Simulation summary

1. I6 Lu1 Sb1 (C2), +2% (001) biaxial strain: SevenNet-0+D3(BJ) (machine-learned potential) lowest q = 0 optical phonon frequency ν_opt (minus sign if imaginary) 29.31 cm^-1